formula	symmetry	system	functional	remark	result
Pd2Cu	I4/mmm	(110) surface, 9.6 Å film	r2SCAN	-	work function 5.01 eV
Ag3SnSe4	Fmm2	-	LDA	-	calculated band gap 0.00 eV
BaPd2SnSb	P4/nmm, no. 129	-	r2SCAN+SOC	doubtful	density of states within about 0.2 eV of the Fermi level 0.469 states/eV per atom
V3W	Fm-3m	(110) surface, 10.6 Å film	LDA+SOC	-	surface energy 3.02 J/m2
Ti2GaC (11-20) surface	R3m, no. 160	film thickness 6.1 Å	optB88-vdW	-	work function 3.11 eV
Zr6CoSn2	P-62m, no. 189	hafnium-for-zirconium substitution (Hf_{Zr}) (13-fold site), on 1 of 18 sublattice sites	MS0	-	density of states within about 0.4 eV of the Fermi level 1.007 states/eV per atom
pyrite-type CdSe2	-	-	PBEsol	-	calculated band gap 0.55 eV
MgTeMoO6	P21212	-	DD-r2SCANH	-	calculated band gap 4.86 eV
Cu2ZnSiS4	Pmn21	Ga substituting for Cu, 1 in 8	HSE06	-	lattice constant a 7.339 Å; lattice constant b 6.616 Å; lattice constant c 6.197 Å; mean distance from the doped site to its 4 nearest neighbours 2.607 Å; change in volume per atom 2.597 %
In4GaAs4Sb	Imm2	-	r2SCAN	-	lattice constant a 4.327 Å; lattice constant b 4.329 Å; lattice constant c 30.51 Å; density 5.522 g/cm³; mean distance to the nearest neighbour 2.624 Å; shortest distance between two atoms 2.526 Å
TiFe4Zn	F-43m, no. 216	neutral titanium on the iron site (Ti_{Fe}), 24 atoms/cell	PBEsol	doubtful	density of states within about 0.4 eV of the Fermi level 0.836 states/eV per atom; spin polarisation near the Fermi level 4.37 %; net spin moment of the cell 18.8 μB; largest spin moment on one atom 1.620 μB
BaAgSn (001) surface	P213, no. 198	film thickness 7.3 Å	PBEsol	-	surface energy 0.49 J/m2
Ag4In4Se5S3	P1, no. 1	-	WC	doubtful: it includes the strain energy of another functional's geometry	formation energy -0.38 eV/atom
Au3Ag2 (110) surface	I4/mmm, no. 139	film thickness 6.1 Å	r2SCAN+SOC	doubtful: it includes the strain energy of another functional's geometry	surface energy 1.10 J/m2
AgHS	Aem2, no. 39	two-dimensional structure, 2-layer	HSE06+D3	-	calculated band gap 3.40 eV
Nb3Zn	Pm-3n, no. 223	mercury-for-zinc substitution (Hg_{Zn}), on 1 of 8 sublattice sites	HSE06	-	substitution energy 0.15 eV